DFT results

At the DFT-r2SCAN level, the (111) surface of La2Cu2Pb in Cmmm shows a surface energy of 0.86 J/m2.
According to DFT-r2SCAN, the (001) face of tetragonal Tm2O2Te in #139 (alternative slab cut) (remark: may be polar) has a surface energy of 1.67 J/m2.
At the DFT-r2SCAN level, the (100) face of cubic Ru15Ti16Te in #225 shows a surface energy of 2.47 J/m2.
At the DFT-r2SCAN level, the (0001) face of rhombohedral Al5Co4Mn in #166 shows a surface energy of 1.91 J/m2.